formula & method & remark & electronic reaction energy [eV] & reaction free energy with each gas at 1 bar (200 °C) [eV] & reaction free energy with each gas at 1 bar (300 °C) [eV] & reaction free energy with each gas at 1 bar (400 °C) [eV] \\
\hline
the reaction ZrCpCl3(g) + 7/2 [AlI3]2(g) + 15/2 H2(g) → ZrAl3(s) + AlCp(g) + 3 AlClI2(g) + 15 HI(g) & optB88-vdW//rev-vdW-DF2 & this method missed its lab check, putting depositions too far uphill & 19.61 & 13.79 & 12.72 & 11.67 \\